Computed values

formula; case; functional; remark; result
amorphous SiO2 with 4.1 OH per nm²; "C atom (in a molecule with no bond to the surface; bonded to 3 H and C; 2.9 Å above the adsorbate-free surface's top heavy atom) of intact adsorbed (3-aminopropyl)triethoxysilane, coverage 0.69 per nm²"; PBEsol ΔSCF on r2SCAN+rVV10 geometries; "its lab check passed, but had no case like this; one small patch, and a learned potential made the glass; the surface is metastable, as it has a lower form"; core-level C 1s binding energy (from the vacuum level of the adsorbate-free surface, calibrated to one measured line) 291.14 eV
clean (010)-oriented NiSi surface (Pnma convention, b shorter than a and c); "C atom (bonded to 3 H and Pt; C-Pt 2.11 Å) of intact adsorbed Pt(MeCp)Me3, coverage 0.89 per nm²"; PBEsol ΔSCF on r2SCAN+rVV10 geometries; "its lab check passed, but had no case like this; the thin slab distorts; the surface is metastable, as it has a lower form; partly dissociated, with a bond stretched by over 18%; at best metastable, as a reacted form is lower; a charge-transfer final state, so the main line may lie higher"; core-level C 1s binding energy (from the Fermi level, calibrated to one measured line) 283.27 eV
TiSi2(001) (Strukturbericht C54, clean surface); "C atom (bonded to 3 H and Al, and to Ti of the surface; one of 3 alike) of intact adsorbed AlMe3, coverage 0.64 per nm²"; RPBE ΔSCF on r2SCAN+rVV10 geometries; "its lab check passed, but had no case like this; the thin slab distorts; the surface is metastable, as it has a lower form; a bond of the surface opens"; core-level C 1s binding energy (from the Fermi level, calibrated to one measured line) 284.10 eV
(111) surface of TiN with a full oxygen overlayer where the next nitrogen layer would lie and hydrogen on every third oxygen atom; "C atom (in C2H7N, which has no bond to the surface; bonded to 3 H and N; one of 2 alike) of reacted Sn(NMe2)4 (split into C6H20N3Sn (with H2 from the slab, with no bond to the surface) and C2H7N (with H from the slab, with no bond to the surface)), coverage 1.08 per nm²"; r2SCAN ΔSCF on r2SCAN+rVV10 geometries; "its lab check passed, but had no case like this; an idealized termination; other products may be lower; the hole is probably overscreened in this small cell"; core-level C 1s binding energy (from the Fermi level, calibrated to one measured line) 286.21 eV
ZrO2(-111) (monoclinic, hydroxylated, bridging OH at 4.5 nm⁻²); "C atom (in C9H24N3Zr; bonded to 3 H and N; one of 3 alike) of the adsorbed product of the step O-H* + Zr(NEtMe)4 → O-Zr(NEtMe)3* + HNEtMe, coverage 0.75 per nm²"; r2SCAN ΔSCF on r2SCAN+rVV10 geometries; "its lab check passed, but had no case like this; the product may have lower forms"; core-level C 1s binding energy (from the vacuum level of the adsorbate-free surface, calibrated to one measured line) 289.93 eV
Mo(110) with half a monolayer of O adsorbed at three-fold hollows in a (2×1) pattern; C atom (bonded to O, and to 2 Mo of the surface) of intact adsorbed CO, coverage 0.89 per nm²; PBEsol ΔSCF on r2SCAN+rVV10 geometries; -; core-level C 1s binding energy (from the Fermi level, calibrated to one measured line) 285.34 eV
bare monoclinic HfO2(001); C atom (bonded to 3 H and C) of intact adsorbed EtSH, coverage 0.95 per nm²; r2SCAN ΔSCF on r2SCAN+rVV10 geometries; "its lab check passed, but had no case like this; the surface is metastable, as it has a lower form; at best metastable, as a reacted form is lower"; core-level C 1s binding energy (from the vacuum level of the adsorbate-free surface, calibrated to one measured line) 290.74 eV
gaseous 1-isopropylcyclopentadiene (iPrCpH); "C atom (bonded to H and 2 C; C-C 1.35 to 1.46 Å; the lower in binding energy of 2 such), isolated molecule"; RPBE ΔSCF on r2SCAN+rVV10 geometries; -; "core-level C 1s binding energy (from the vacuum level, calibrated to one measured line) 289.71 eV; core-level C 1s binding-energy shift (relative to C bonded to 4 H in gaseous CH4) -1.13 eV"
bare (110) face of RuAl; "C atom (in C11H22HfN3; bonded to 3 H and N; one of 6 alike) of reacted HfCp(NMe2)3 (split into C11H22HfN3 (on Al and Ru) and H (on Ru)), coverage 1.00 per nm²"; r2SCAN ΔSCF on r2SCAN+rVV10 geometries; "its lab check passed, but had no case like this; other products may be lower"; core-level C 1s binding energy (from the Fermi level, calibrated to one measured line) 285.22 eV
gaseous tetraisopropoxohafnium (Hf(OiPr)4); "C atom (bonded to H, O and 2 C; one of 4 alike), isolated molecule"; r2SCAN ΔSCF on r2SCAN+rVV10 geometries; its lab check passed, but lacked some of these elements; "core-level C 1s binding energy (from the vacuum level, calibrated to one measured line) 291.78 eV; core-level C 1s binding-energy shift (relative to C bonded to 4 H in gaseous CH4) 0.94 eV; initial-state part of the C 1s shift (relative to C bonded to 4 H in gaseous CH4) 1.95 eV; final-state (screening) part of the C 1s shift (relative to C bonded to 4 H in gaseous CH4) -1.01 eV"
bare (110) face of NiAl; C atom (bonded to O and S, and to 2 Ni of the surface) of intact adsorbed COS, coverage 1.08 per nm²; RPBE ΔSCF on r2SCAN+rVV10 geometries; "its lab check passed, but had no case like this; at best metastable, as a reacted form is lower"; core-level C 1s binding energy (from the Fermi level, calibrated to one measured line) 285.45 eV
gaseous ethyldimethylamine (NEtMe2); "C atom (bonded to 3 H and N; one of 2 alike), isolated molecule"; r2SCAN ΔSCF on r2SCAN+rVV10 geometries; -; "core-level C 1s binding energy (from the vacuum level, calibrated to one measured line) 291.16 eV; core-level C 1s binding-energy shift (relative to C bonded to 4 H in gaseous CH4) 0.32 eV; initial-state part of the C 1s shift (relative to C bonded to 4 H in gaseous CH4) 0.90 eV; final-state (screening) part of the C 1s shift (relative to C bonded to 4 H in gaseous CH4) -0.58 eV"
Ru(0001) with 1 ML of H in fcc sites; "C atom (in C9H24NO3Si, which has no bond to the surface; bonded to 2 H, C and Si) of reacted (3-aminopropyl)triethoxysilane (turned into C9H24NO3Si (with H from the slab, with no bond to the surface)), coverage 0.63 per nm²"; r2SCAN ΔSCF on r2SCAN+rVV10 geometries; "its lab check passed, but had no case like this; other products may be lower; the hole is probably overscreened in this small cell"; core-level C 1s binding energy (from the Fermi level, calibrated to one measured line) 285.02 eV
adsorbate-free (111) surface of CoSi2 with Si/Co/Si as its top three atomic layers; C atom (bonded to 2 O and C, and to Si of the surface) of intact adsorbed CF3COOH, coverage 0.91 per nm²; r2SCAN ΔSCF on r2SCAN+rVV10 geometries; "its lab check passed, but had no case like this; at best metastable, as a reacted form is lower"; core-level C 1s binding energy (from the Fermi level, calibrated to one measured line) 287.25 eV
gaseous tetrakis(dimethylamino)germane (Ge(NMe2)4); "C atom (bonded to 3 H and N; one of 8 alike), isolated molecule"; RPBE ΔSCF on r2SCAN+rVV10 geometries; -; "core-level C 1s binding energy (from the vacuum level, calibrated to one measured line) 290.90 eV; core-level C 1s binding-energy shift (relative to C bonded to 4 H in gaseous CH4) 0.06 eV"
gaseous tris(methylcyclopentadienyl)yttrium (Y(MeCp)3); "C atom (bonded to H, 2 C and Y; C-C 1.41 to 1.42 Å, C-Y 2.65 Å; one of 6 alike), isolated molecule"; r2SCAN ΔSCF on r2SCAN+rVV10 geometries; its lab check passed, but lacked some of these elements; "core-level C 1s binding energy (from the vacuum level, calibrated to one measured line) 289.42 eV; core-level C 1s binding-energy shift (relative to C bonded to 4 H in gaseous CH4) -1.42 eV; initial-state part of the C 1s shift (relative to C bonded to 4 H in gaseous CH4) 0.37 eV; final-state (screening) part of the C 1s shift (relative to C bonded to 4 H in gaseous CH4) -1.79 eV"